{"formula": "strontium nitrate", "sg": "#205", "xc": "DD-RSH-CAM with spin-orbit coupling", "calculated excess of the least direct gap over the band gap by DD-RSH-CAM [eV]": 0.00}
{"formula": "ordered AgIn₀.₅Ga₀.₅Te₂", "sg": "#82", "xc": "DD-RSH-CAM with spin-orbit coupling", "calculated excess of the least direct gap over the band gap by DD-RSH-CAM [eV]": 0.00}
{"formula": "ordered Mg₀.₅Cd₀.₅O", "sg": "#166", "xc": "DD-RSH-CAM with spin-orbit coupling", "calculated excess of the least direct gap over the band gap by DD-RSH-CAM [eV]": 0.50}
{"formula": "Cu3Ta7O19", "sg": "P63/m", "xc": "DD-RSH-CAM with spin-orbit coupling", "calculated excess of the least direct gap over the band gap by DD-RSH-CAM [eV]": 0.19}
{"formula": "double perovskite ScCa₂SbO₆", "xc": "DD-RSH-CAM with spin-orbit coupling", "calculated excess of the least direct gap over the band gap by DD-RSH-CAM [eV]": 0.16}
{"formula": "layered hexagonal MoMgN₂", "xc": "DD-RSH-CAM with spin-orbit coupling", "calculated excess of the least direct gap over the band gap by DD-RSH-CAM [eV]": 1.06}
{"formula": "ZnMoO4", "sg": "P-1", "xc": "DD-RSH-CAM with spin-orbit coupling", "calculated excess of the least direct gap over the band gap by DD-RSH-CAM [eV]": 0.04}
{"formula": "yttrium metaphosphate", "sg": "#9", "xc": "DD-RSH-CAM with spin-orbit coupling", "calculated excess of the least direct gap over the band gap by DD-RSH-CAM [eV]": 0.05}